With HISS, we obtain for O vacancy near the amorphous Al₂O₃/amorphous In₃GaZn₂O₈ interface (interface 2, depth 5.2 Å into a-In₃GaZn₂O₈, CN(In) = 2, CN(Zn) = 2) (remark: one site in one model; one charge is only metastable; the glass itself may hold the carrier; a lower structure may be missing; the same calculation in HSE06 missed its lab check) a thermodynamic transition level ε(+2/+1) relative to the valence band maximum of amorphous In₃GaZn₂O₈ of 3.62 eV.
With HSE06, we obtain for O vacancy near the amorphous HfO₂/amorphous In₃GaZn₂O₈ interface (interface 1, depth 2.9 Å into a-In₃GaZn₂O₈, CN(Ga) = 2, CN(In) = 2) (remark: one site in one model; one charge is only metastable; the glass itself may hold the carrier; includes a wider rearrangement of the stack; not converged with the cell's size; a charge may be bound only by the small cell; a lower structure may be missing; this method missed its lab check) a thermodynamic transition level ε(+2/+1) relative to the valence band maximum of amorphous In₃GaZn₂O₈ of 2.88 eV, an E_CBM(a-In₃GaZn₂O₈) − ε(+2/+1) of -0.62 eV, a thermodynamic transition level ε(+2/+1) relative to the valence band maximum of amorphous HfO₂ of 3.18 eV and an E_CBM(a-HfO₂) − ε(+2/+1) of 2.38 eV.